Simulation summary

compound; symmetry; system; functional; result
(100) CuAl2-type iron digermanide surface; -; 5.8 Å film; PBEsol+DMFT; "largest lasting moment of a d shell in the paramagnet 1.284 μB; largest instantaneous moment of a d shell 2.056 μB; mass enhancement of the quasiparticles 3.215"
TiCo2Al; P4/mmm; -; PBEsol+DMFT; "largest lasting moment of a d shell in the paramagnet 0.292 μB; largest instantaneous moment of a d shell 1.595 μB"